Calculated properties

formula	case	method	remark	isotropic ¹¹⁵In hyperfine coupling [MHz]	principal ¹¹⁵In hyperfine value (smallest in size) [MHz]	principal ¹¹⁵In hyperfine value (middle in size) [MHz]	principal ¹¹⁵In hyperfine value (largest in size) [MHz]
a-InGaZnO4 (cooling rate 3 K/ps)	In atom (neighbours O at 2.16, 2.20, 2.22, 2.23, 2.39 and 2.42 Å; nearest metal Ga at 3.15 Å; 2.05 Å from the defect) at an O vacancy (charge +1; the missing O was bonded to 1 In, 1 Ga and 1 Zn; nearest metals Ga at 1.9 Å, In at 2.1 Å, Zn at 2.2 Å, Ga at 3.6 Å and Ga at 3.7 Å)	LAK on r2SCAN geometries	not checked against measurements; a learned potential made the glass; the isotropic part lacks core polarization; this form is never the stable one in HSE06	198	188	188	219